Computed values

1. MoIr in Pnma: GGA-PBEsol density of states within about 0.4 eV of the Fermi energy 0.773 states/eV per atom
2. Mo$_3$Ta in Immm, uniaxial strain ε = +1% along [001]: r2SCAN meta-GGA length of lattice vector a 3.183 Å, unit cell dimension b 4.488 Å, c-axis length 9.107 Å, D$_{calc}$ 11.97 g/cm3, mean distance to the closest neighbouring atom 2.750 Å, shortest center-to-vertex distance in the Ta coordination polyhedron 2.751 Å